* w-aluminium nitride, (Hf_Al–Zr_Al) defect complex, charge +1, spin 1/2, about C1 symmetry, nucleus: Al with 4 N at 1.86 to 1.90 Å, 3.15 Å from the atom with the most spin: r²SCAN on HSE06 geometries (remark: the isotropic part lacks core polarization) isotropic ²⁷Al hyperfine coupling a 12.9 MHz, axial ²⁷Al hyperfine coupling b (A∥ = a + 2b) 0.78 MHz